First-principles data

Compound	System	Method	Remark	Result
hydrogenated amorphous silicon carbide (SiC:H) with 42% H (modelled as Si40C44H60)	reaction Si-Si + HBr → Si-Br + H-Si of one molecule with one Si-Si bond, at one 2.39 Å bond picked for a low transition state, for a low product and as typical, with the attacked Si bonded to 2 C and 2 Si, and the leaving Si to 1 H, 2 C and 1 Si at angles of 98°, 116° and 116° to the bond	transition-state theory on r2SCAN+rVV10	not checked against measurements; the glass is a bond-switching model; no tunnelling or back reaction	lg A at 25 °C (prefactor A in s⁻¹, incl. ZPVE contribution) 13.8; log10 of the rate constant in s⁻¹ from the pre-reaction complex at 400 °C 7.1; log10 of the reaction rate per bond in s⁻¹ at 400 °C, in equilibrium with the gas at 1 bar -4.0; lg A at 400 °C (prefactor A in s⁻¹, incl. ZPVE contribution) 13.3; log10 of the rate constant in s⁻¹ from the pre-reaction complex at 900 °C 9.6; log10 of the reaction rate per bond in s⁻¹ at 900 °C, in equilibrium with the gas at 1 bar 0.2
organosilicate glass (SiCOH) in porous form (methyl:Si = 2:3, cell formula Si27C18O45H54)	reaction Si-CH3 + HBr → Si-Br + CH4 of one molecule with one Si-CH3 bond, one bond chosen as representative, 1.84 Å long, coordination 3 O + 1 C at the attacked Si and 3 H + 1 Si at the leaving C, angles to the bond at that C 110°, 110°, 112°	transition-state theory on r2SCAN+rVV10	not checked against measurements; the glass is a bond-switching model; no tunnelling or back reaction	lg A at 25 °C (prefactor A in s⁻¹, incl. ZPVE contribution) 11.9; log10 of the rate constant in s⁻¹ from the pre-reaction complex at 400 °C -2.3; log10 of the reaction rate per bond in s⁻¹ at 400 °C, in equilibrium with the gas at 1 bar -7.0; lg A at 400 °C (prefactor A in s⁻¹, incl. ZPVE contribution) 12.2; log10 of the rate constant in s⁻¹ from the pre-reaction complex at 900 °C 3.9; log10 of the reaction rate per bond in s⁻¹ at 900 °C, in equilibrium with the gas at 1 bar -1.5
borophosphosilicate glass (Si28B6P4O75, B:P:Si = 3:2:14)	reaction Si-O + CH3OH → Si-OCH3 + H-O of one molecule with one Si-O bond, attack at the Si of one SiO4 unit, 1.61 Å bond taken as typical, leaving O shared by 2 Si with a bridging angle of 137°	transition-state theory on r2SCAN+rVV10	not checked against measurements; the glass is a bond-switching model; the highest of 2 saddles; no tunnelling or back reaction	lg A at 25 °C (prefactor A in s⁻¹, incl. ZPVE contribution) 14.2; log10 of the rate constant in s⁻¹ from the pre-reaction complex at 400 °C 1.5; log10 of the reaction rate per bond in s⁻¹ at 400 °C, in equilibrium with the gas at 1 bar -9.5; lg A at 400 °C (prefactor A in s⁻¹, incl. ZPVE contribution) 13.4; log10 of the rate constant in s⁻¹ from the pre-reaction complex at 900 °C 6.3; log10 of the reaction rate per bond in s⁻¹ at 900 °C, in equilibrium with the gas at 1 bar -3.8
Al2SiO5 with an amorphous structure	reaction Si-O + H2 → Si-H + H-O of one molecule with one Si-O bond, attack at the Si of one SiO4 unit, 1.61 Å bond taken as typical, leaving O shared by 2 Si with a bridging angle of 144°	transition-state theory on r2SCAN+rVV10	not checked against measurements; a learned potential made the glass; other bonds change too; no tunnelling or back reaction	lg A at 25 °C (prefactor A in s⁻¹, incl. ZPVE contribution) 11.7; lg A at 400 °C (prefactor A in s⁻¹, incl. ZPVE contribution) 11.6; lg A at 900 °C (prefactor A in s⁻¹, incl. ZPVE contribution) 11.5